Computed values

We ran HSE06 on amorphous Si94Al6 oxynitride with 9% N (remark: a learned potential made the glass) and found that its calculated bandgap with tail states is 5.14 eV.

We ran HSE06 on (MgO)0.645(Al2O3)0.29(SiO2)0.065 glass (remark: a learned potential made the glass) and found that its calculated bandgap with tail states is 4.80 eV.

We ran r2SCAN on (SiO2)0.667(Sc2O3)0.17(MgO)0.164 glass (remark: a learned potential made the glass) and found that its calculated bandgap with tail states is 4.29 eV.

When (SiO2)0.9(MgO)0.1 glass is calculated with HSE06 (remark: a learned potential made the glass), the calculated bandgap with tail states is 5.92 eV.

When amorphous Si42Al35Mg23 oxide is calculated with HSE06 (remark: a learned potential made the glass), the calculated bandgap with tail states is 5.18 eV.

When amorphous Si82Al18 oxide is calculated with HSE06 (remark: a learned potential made the glass), the calculated bandgap with tail states is 6.32 eV.

We ran r2SCAN on amorphous Si51La31Y18 oxynitride with 37% N (remark: a learned potential made the glass) and found that its calculated bandgap with tail states is 3.21 eV.

We ran HSE06 on (Al2O3)0.385(SiO2)0.462(La2O3)0.154 glass (remark: a learned potential made the glass) and found that its calculated bandgap with tail states is 5.53 eV.

We ran r2SCAN on (MgO)0.588(Al2O3)0.176(SiO2)0.235 glass (remark: a learned potential made the glass) and found that its calculated bandgap with tail states is 3.87 eV.

When amorphous Al50Si30Ta20 oxide is calculated with r2SCAN (remark: a learned potential made the glass), the calculated bandgap with tail states is 3.83 eV.

We ran r2SCAN on a-SiScON (30.7 at.% Si, 6.3 at.% Sc, 47.2 at.% O and 15.7 at.% N) (remark: a learned potential made the glass) and found that its calculated bandgap with tail states is 3.25 eV.

When (Al2O3)0.37(SiO2)0.519(Sc2O3)0.111 glass is calculated with HSE06 (remark: a learned potential made the glass), the calculated bandgap with tail states is 5.64 eV.

When Si0.65Ta0.29Y0.06O1.93N0.123 glass is calculated with HSE06 (remark: a learned potential made the glass), the calculated bandgap with tail states is 4.28 eV.

We ran r2SCAN on (Al2O3)0.55(SiO2)0.31(MgO)0.14 glass (remark: a learned potential made the glass) and found that its calculated bandgap with tail states is 4.24 eV.

When Si0.39Y0.3Mg0.19Ta0.12O1.251N0.313 glass is calculated with HSE06 (remark: a learned potential made the glass), the calculated bandgap with tail states is 4.17 eV.

When Si0.74Y0.26O1.337N0.355 glass is calculated with HSE06 (remark: a learned potential made the glass), the calculated bandgap with tail states is 4.73 eV.